Computed values

Calculations on tetragonal TiW4 [I4/m] with PBEsol yield a N(E) within ~0.2 eV of E_F of 0.549 states/eV per atom, a VRH shear modulus G of 117.3 GPa, a modulus of elasticity (Hill average) of 307.8 GPa, a C11 of 428.5 GPa, a C12 of 208.2 GPa and a C13 of 178.4 GPa.

Calculations on tetragonal MgIn2 [I4/mmm] (+4.5% [110] uniaxial strain, lateral dimensions fixed) with PBEsol yield a N(E) within ~0.2 eV of E_F of 0.453 states/eV per atom, a mean magnitude of the group velocity on the Fermi surface of 11.01 10⁵ m/s, a total energy per atom referenced to zero strain of 7.732 meV/atom and a uniaxial stress (tension positive) of 2.059 GPa.

With vdW-DF2, we obtain for hexagonal YPd2Al [P6_3/mmc] (biaxially strained by +2% in the (0001) plane, cell otherwise fixed) a N(E) within ~0.2 eV of E_F of 0.547 states/eV per atom.

With r2SCAN+rVV10, we obtain for monoclinic AgCu4NiSn2 [Pm] (-1% (010) biaxial strain) a N(E) within ~0.2 eV of E_F of 0.359 states/eV per atom.

With rVV10+SOC, we obtain for monoclinic SiMnSe4 [C2/m] a N(E) within ~0.2 eV of E_F of 0.248 states/eV per atom, a largest on-site spin moment of 2.822 Bohr magnetons and a largest magnitude of the atomic orbital moment μ_L of 0.036 Bohr magnetons.

Calculations on UCoGa5 [P4/mmm] (+1.5% biaxial strain in the (001) plane) with HSE06 yield a N(E) within ~0.2 eV of E_F of 0.340 states/eV per atom, a total energy per atom referenced to zero strain of 4.893 meV/atom and a mean in-plane stress (negative in compression) of 3.061 GPa.

Calculations on hexagonal Zr4O2SbS [P-6m2] (at the lattice parameters of Zr4C2SbS) with PBEsol yield a N(E) within ~0.2 eV of E_F of 0.664 states/eV per atom.

With r2SCAN-L, we obtain for orthorhombic AgAu5In2 [Pmm2] (at the lattice parameters of CoAu5In2) a N(E) within ~0.2 eV of E_F of 0.312 states/eV per atom.

With SOGGA11, we obtain for tetragonal GdMnRuGe2 [I-4m2] a N(E) within ~0.2 eV of E_F of 0.406 states/eV per atom, a DOS spin polarization near E_F of -26.42 % and a largest on-site spin moment of 6.806 Bohr magnetons.

With PBEsol, we obtain for Mg2Sc2Co [I4/mmm] (at 8 GPa) (remark: doubtful: the k-mesh, or the interpolation on it, may be too coarse) a N(E) within ~0.2 eV of E_F of 0.542 states/eV per atom and a largest on-site spin moment of 0.574 Bohr magnetons.

Calculations on TiO [P-62m] with HSE06 yield a N(E) within ~0.2 eV of E_F of 0.058 states/eV per atom.

Calculations on cubic GaS [Fm-3m] with PBEsol yield a N(E) within ~0.2 eV of E_F of 0.415 states/eV per atom and a mean magnitude of the group velocity on the Fermi surface of 8.810 10⁵ m/s.

Calculations on tetragonal HfPdAg [I4mm] (+1% [110] uniaxial strain) with PBEsol yield a N(E) within ~0.2 eV of E_F of 0.373 states/eV per atom, a mean magnitude of the group velocity on the Fermi surface of 5.278 10⁵ m/s, a total energy per atom referenced to zero strain of 1.250 meV/atom and a uniaxial stress (tension positive) of 2.406 GPa.

Calculations on orthorhombic Nb2CoIr [Pmn2_1] with MS-B86bl yield a N(E) within ~0.2 eV of E_F of 0.561 states/eV per atom.

Calculations on tetragonal Ag2CuNTe4 [I-4] with PBEsol yield a N(E) within ~0.2 eV of E_F of 0.405 states/eV per atom.

Calculations on rhombohedral Mg2RhAl3 [R-3m] (at p = 5 GPa) with MVS yield a N(E) within ~0.2 eV of E_F of 0.285 states/eV per atom.